DFT results

HSE06 run on BeB2 (F-43m, cubic) finished: theoretical E_gap = 1.50 eV
r²SCAN+rVV10 run on BaRu4P4 (Cmmm, orthorhombic) finished: theoretical E_gap = 0.00 eV
r²SCAN run on GdUIr4 (F-43m, cubic) finished: theoretical E_gap = 0.00 eV
r²SCAN+U run on Ni9O10 (P2/m, monoclinic) finished: theoretical E_gap = 0.06 eV
PBE run on pyrargyrite (Ag3SbS3) (R3c, rhombohedral) finished: theoretical E_gap = 0.95 eV [lab value: band gap 1.9 eV (approximate)]
HSE06 run on TlLuS2 (P63/mmc, hexagonal) finished: theoretical E_gap = 1.79 eV
HSE06 run on As2SeS2 (P21/c, monoclinic) finished: theoretical E_gap = 2.52 eV [lab value: As2SeS2 (amorphous): optical gap 1.79 eV (298 K, glass; edge at 15% transmission, 0.178 cm thick (absorption about 8 cm-1), optical transmission)]
HSE06 run on BaAl2Se4 (P4/nbm, tetragonal) finished: theoretical E_gap = 3.89 eV
HSE06+D3 run on MnNb2S4 (Pc, monoclinic) finished: theoretical E_gap = 0.88 eV
HSE06 run on BaSi3P4Se (I212121, orthorhombic) finished: theoretical E_gap = 0.76 eV
r²SCAN run on Na2LaAcO4 (P21/m, monoclinic) finished: theoretical E_gap = 3.45 eV
r²SCAN run on CsCu2CrSe4 (Ama2) finished: theoretical E_gap = 0.00 eV
r²SCAN+rVV10 run on Na2CrCl4 (C2/m, monoclinic) finished: theoretical E_gap = 1.48 eV
HSEsol run on AgI (P3m1, trigonal) finished: theoretical E_gap = 1.43 eV [lab value: AgI (phase not stated): band gap 2.8 eV (direct)]
r²SCAN+U run on CaPtF6 (R-3) finished: theoretical E_gap = 3.25 eV
HSE06 run on Pr2O3 (C2/m, monoclinic) (remark: 4f levels left out) finished: theoretical E_gap = 5.02 eV [lab value: Pr2O3 (hexagonal, P-3m1): band gap 3.8 eV]